DFT results

With B3LYP, we obtain for InGa3AlP4As [Cm] (remark: doubtful: it includes the strain energy of another functional's geometry) a Ga4AlP4As–In4AlP4As mixing energy (Cm endmembers as reference) of 9.972 meV/atom.